Simulation summary

- MoN(11-20)/MnF$_2$(101) junction: r2SCAN+rVV10 smallest cross-interface atomic separation 2.08 Å, interface dipole barrier -0.28 eV